With vdW-DF-C09, we obtain for a NbV$_{2}$Ga$_{2}$(001) slab (space group C2/m) (14.5 Å thick) (remark: doubtful: it includes the strain energy of another functional's geometry) a surface energy γ of 2.9 J m-2.